Calculated properties

crystal & case & functional & remark & result \\
\hline
TiN (100), bare & reaction [C8H18O3P]* + Ru(tmm)(CO)3 → [C8H18O3P]Ru(tmm)(CO)2* + CO (Ru(tmm)(CO)3 = tricarbonyl(trimethylenemethane)ruthenium) at a full inhibitor layer of octylphosphonic acid (bound by OctPO3H2 → PC8H18O3* + ½ H2; 5.0 per nm²), less one molecule per cell,, supercell area of 1.78 nm² & optB88-vdW//r2SCAN+rVV10 & not checked against measurements; from a constrained structure, not a true saddle; its electronic state is in doubt & barrier height measured from the adsorbed state 3.95 eV \\
Ru(chd)(CO)2*-decorated amorphous HfO2 (6.7 OH per nm²), made by Ru(chd)(CO)3 → Ru(chd)(CO)2* + CO & reaction Ru(chd)(CO)2* + H2 → Ru(chd)(CO)2(H2) (which leaves the surface), supercell area of 1.19 nm² & r2SCAN+rVV10 & not checked against measurements; one patch of a glass that a learned potential made & barrier height measured from the adsorbed state 0.54 eV; transition-state energy referenced to the reactants at infinite separation 0.43 eV; final-state energy with products adsorbed, relative to reactants at infinite separation 0.02 eV; ΔE, separated reactants → separated products 0.93 eV; product desorption energy 0.92 eV \\
bare W(110) & reaction Y(MeCp)3 → C18H20Y* + H* (by C-H scission; Y(MeCp)3 = tris(methylcyclopentadienyl)yttrium) at a full inhibitor layer of (dimethylamino)trimethylsilane (bound by SiMe3(NMe2) → SiC5H14N* + ½ H2; 2.0 per nm²), 1.48 nm² cell, gas at 10 Pa & transition-state theory on optB88-vdW//r2SCAN+rVV10 & not checked against measurements; assumes that the H is carried off; the inhibitors move aside, over an unknown barrier; with estimated vibrations & log10 of the site-normalized net reaction rate in s⁻¹ at 150 °C, with competing channels neglected -5.3; log10 of the site-normalized net reaction rate in s⁻¹ at 250 °C, with competing channels neglected -4.8; log10 of the site-normalized net reaction rate in s⁻¹ at 350 °C, with competing channels neglected -4.5 \\
a-SiO2 with a surface OH coverage of 4.1 per nm² & reaction [C6H5O]* + MoCl5 → Cl* + [C6H5O]MoCl4 at a full inhibitor layer of phenol (bound by phenol + OH* → C6H5O* + H2O; 4.1 per nm²), supercell area of 1.45 nm² & rev-vdW-DF2//r2SCAN+rVV10 & not checked against measurements; one patch of a glass that a learned potential made; the slab has a lower form & transition-state energy referenced to the reactants at infinite separation 2.13 eV; barrier height measured from the adsorbed state 2.74 eV; final-state energy with products adsorbed, relative to reactants at infinite separation 0.33 eV; ΔE, separated reactants → separated products 0.61 eV \\